First-principles data

Ti at the (221)[11̄0] Σ9 STGB of bcc Mo, substituting for Mo, 3.36 solute atoms per nm²
functional: r2SCAN
nearest-neighbor Ti-Mo distance (shortest): 2.71 Å
Bader partial charge on the Ti solute: 1.26 e
solute-induced expansion normal to the boundary (relative to the clean boundary): 0.00 Å